Calculated properties

r2SCAN+U gives CoTi(SO₄)₃ [Cc] an average Bader volume of Co of 9.4 Å³, an average Bader volume of Ti of 6.9 Å³, an average Bader volume of S of 3.4 Å³ and an average Bader volume of O of 15.6 Å³.